Within r2SCAN, rhombohedral MgHg2ZnTe4(11-20) surface [R3m] (9.0 Å thin film) is found to have a surface formation energy of 0.2 J m⁻².

monoclinic NiCu(001) surface [C2/m] (8.5 Å thin film) was studied in PBEsol, where its surface formation energy equals 2.2 J m⁻².

Within PBEsol, the (10-10) surface of Cs3Cl2Br [P-3m1] (8.6 Å film) is found to have a surface formation energy of 0.3 J m⁻².

tetragonal Ti2Ni2CuAl5(100) surface [P4/mbm] (17.4 Å thin film) was studied in PBEsol, where its surface formation energy equals 2.1 J m⁻².

monoclinic ZrTaO4(001) surface [P21/c] (10.5 Å thin film) was studied in MACE-MPA-0 (machine-learned potential), where its surface formation energy equals 0.8 J m⁻².

The (10-10) surface of Sr2CaO3 [P-3m1] (6.1 Å film) was studied in SevenNet-l3i5+D3(BJ) (machine-learned potential), where its surface formation energy equals 1.7 J m⁻².

Within SevenNet-l3i5 (machine-learned potential), tetragonal Sc4Ga2O(100) surface [I4/mmm] (4.2 Å thin film) is found to have a surface formation energy of 1.1 J m⁻².

tetragonal ZrNi2Al5(100) surface [I4/mmm] (8.0 Å thin film) was studied in HSE06 (remark: doubtful: it includes the strain energy of another functional's geometry), where its surface formation energy equals 1.9 J m⁻².